compound	case	theory	remark	result
SiO₂(101) (α-cristobalite, single SiOH: 4.9 nm⁻²)	O atom (bonded to C and Hf; one of 4 alike) of intact adsorbed Hf(OEt)4, adsorbate coverage of 0.61 per nm²	r2SCAN on r2SCAN+rVV10 geometries	at best metastable, as a reacted form is lower	Bader charge of O (ground state) -1.23 e; Bader charge of O (with the core hole, counting its charge) -0.70 e; adsorbate's gain of Bader electrons with the core hole (which overstates the charge transfer) 0.07; range of the initial-state O 1s shifts over the like atoms (highest less lowest) 0.32 eV
baddeleyite-type HfO₂	point defect Bᵢ, defect charge of +3	r²SCAN	-	Bader charge of O (one atom 3.6 Å from the defect's centre, the lower in value of 2 sorts there) -1.34 e; Bader charge of O (one atom 3.6 Å from the defect's centre, the higher in value of 2 sorts there) -1.28 e
hydroxylated (0001) surface of α-Al₂O₃ with a bridging OH density of 15.3 nm⁻²	surface O atom (bonded to H and 2 Al, and to S of the adsorbate; donating 2 H bonds to O; level with the adsorbate-free surface's top heavy atom) beside adsorbed atomic S, adsorbate coverage of 0.73 per nm²	r2SCAN on r2SCAN+rVV10 geometries	-	Bader charge of O (ground state) -1.34 e; Bader charge of O (with the core hole, counting its charge) -1.05 e